Simulation summary

[LAK on r2SCAN geometries] amorphous InGaZnO4 (cooled at 3 K/ps), In atom (neighbours O at 2.06, 2.10, 2.11 and 2.13 Å; nearest metal Zn at 3.21 Å; 4.26 Å from the defect) at an O vacancy (charge +1; the missing O was bonded to 1 Ga and 2 Zn; nearest metals Ga at 1.5 Å, Zn at 2.0 Å, Zn at 2.0 Å, Ga at 2.9 Å and Ga at 3.0 Å) (remark: not checked against measurements; a learned potential made the glass; the isotropic part lacks core polarization; this form is never the stable one in HSE06): ¹¹⁵In isotropic hyperfine coupling constant = 159 MHz, smallest-magnitude principal value of the ¹¹⁵In hyperfine tensor = 156 MHz, A_mid(¹¹⁵In) (hyperfine principal value of intermediate magnitude) = 157 MHz, largest-magnitude eigenvalue of the In-115 hyperfine matrix = 165 MHz